- ordered Ga0.5Al0.5Te, Si-for-Ga substitution (Si_Ga) in a sheet, in-plane εxx = εyy = -0.8%, 1/9 substitution: HSEsol (remark: doubtful) work function φ 3.55 eV